Within r²SCAN, a Ga atom (neighbours O at 1.78, 1.81 and 1.90 Å; nearest metal Zn at 2.77 Å; 1.73 Å from the defect) with the most spin in its sphere at an O vacancy (charge +1; the missing O was bonded to 2 Ga and 1 Zn; nearest metals Ga at 1.7 Å, Ga at 1.8 Å, Zn at 2.0 Å, In at 3.7 Å and Zn at 3.8 Å) in amorphous-phase InGaZnO4 (remark: a learned potential made the glass; this form is never the stable one in HSE06) is found to have a l = 0 component of the spin population in the atom's PAW augmentation sphere of 0.057 electrons, an atomic p spin population (PAW sphere) of 0.078 electrons and a d-projected spin population within the atomic PAW sphere of 0.009 electrons.